r²SCAN gives Zr₃Mn₂Rh (space group P4/mmm) a Neel temperature of 937 K, a mean field temperature of 1410 K and a Curie Weiss temperature of 1410 K.